Computed values

triclinic Pb4AsI5 (P-1, triclinic), neutral vacancy on the Pb sublattice (next to 1 As and 5 I), periodic cell with 30 atoms by MS-PBEl (remark: doubtful: the moment doesn't fit the electron count, so bands are partly filled on this k-mesh) → net spin moment of the cell 0.501 μB, largest spin moment on one atom 0.120 μB
tetragonal CaCsP (P4/nmm, tetragonal), neutral vacancy on the P sublattice, periodic cell with 48 atoms by AM05 (remark: doubtful) → net spin moment of the cell 0.000 μB, largest spin moment on one atom 0.000 μB